{"compound": "TiMo5PtAl", "space_group": "Pmm2", "system": "neutral Al-on-Ti antisite, 32-atom cell, from the pure elements", "method": "r²SCAN+SOC", "remark": "doubtful: it includes the strain energy of another functional's geometry", "ΔEf [eV]": 0.56}
{"compound": "Ba4SrGaAl5", "space_group": "P-6m2", "system": "neutral Al-on-Ba antisite (14-fold site), 44-atom cell, from the pure elements", "method": "PBEsol", "ΔEf [eV]": 1.38}
{"compound": "MnHgF6", "space_group": "R-3", "system": "neutral missing Hg atom (v_Hg), 32-site supercell, all Δμ = 0 relative to the elemental phases", "method": "HSE06", "remark": "doubtful: it includes the strain energy of another functional's geometry", "ΔEf [eV]": 7.96}
{"compound": "Ti2ZrN3", "space_group": "I4/mmm", "system": "neutral missing N atom (v_N) (next to 2 Ti and 4 Zr), 30-site supercell, all Δμ = 0 relative to the elemental phases", "method": "SevenNet-l3i5 (machine-learned potential)", "ΔEf [eV]": 2.77}